First-principles data

| crystal | space group | theory | density of states N(E) averaged over approximately EF ± 0.4 eV [states/eV per atom] |
|---|---|---|---|
| Ti2RuCoSi2 | Pmn21 | HSE | 0.440 |